Calculated properties

We ran HSE06@PBE on Ba3Zn3AsPTeO14 (P3) and found that its computed electronic band gap is 4.41 eV.